First-principles data

Al$_{2}$Mn$_{2}$V$_{3}$ [R-3m] | r²SCAN | Drude plasma energy ħΩ_p 1.51 eV | root-mean-square Fermi velocity 2.65 ×10⁵ m/s | ρλ 63.7 ×10⁻¹⁶ Ω m² | lowest Drude plasma frequency 1.39 eV | largest intraband plasma frequency 1.56 eV | ρλ along the most favorable axis 63.3 ×10⁻¹⁶ Ω m²